Within HSE06-D3(BJ)//r²SCAN+rVV10 with a CCSD(T) cluster correction, the reaction N-H* + SiCl4 → N-SiCl3* + HCl (first ligand exchange) on (101) surface of α-cristobalite SiO₂ at a coverage of 4.9 NH₂ nm⁻² (in-plane supercell area of 1.63 nm²) (remark: r2SCAN+rVV10 missed its lab check on barriers; the surface is metastable, as it has a lower form) is found to have an intrinsic activation energy (adsorbed state to transition state) of 0.29 eV, an energy of the transition state with respect to the infinitely separated reactants of -0.12 eV, a backward activation energy from the adsorbed product complex of 0.29 eV and a maximum rise in energy from any state to a later one on the full reaction and desorption profile of 0.29 eV.
Within ωB97M-V//r²SCAN+rVV10, the reaction Si3H8(g) + H* → SiH3* + Si2H6(g) (exchange with a surface group; the molecule's Si atom gives one of its own H atoms to the leaving group, and takes the surface's) at a surface Si atom that is rebonded to a step on H-covered Si(001)-2×1 with rebonded SB steps (4.73 nm² cell) (remark: not checked against measurements; a lower path may exist) is found to have a ΔE‡ (from the adsorbed state) of 1.95 eV, a TS energy vs. separated reactants of 1.33 eV, a backward barrier from the adsorbed products of 2.01 eV and a maximum uphill energy along the full pathway through desorption, from any state to any later one of 1.95 eV.
The etch step (*N)3Si(NH2) + HF(g) → (*N)3SiF + NH3(g) (HF replacing NH2) on amorphous Si₃N₄ with NH₂ and NH surface densities of 4.3 and 4.3 nm⁻² (at the silicon atom originally bound to nitrogen at 1.72, 1.75, 1.77 and 1.77 Å, with the 1.72 Å bond being cleaved, 1.16 nm² slab model) was studied in HSE06-D3(BJ)//r²SCAN+rVV10 (remark: r2SCAN+rVV10 missed its lab check on barriers; its edge-sharing tetrahedra may be unusually reactive; one patch of a glass that a learned potential made; one site of one small amorphous model; the surface is metastable, as it has a lower form), where its barrier height ΔE‡ above the adsorbed pre-reaction complex equals 1.12 eV, its ETS (relative to separated reactants) equals 0.17 eV and its backward barrier from the surface-bound products equals 1.52 eV.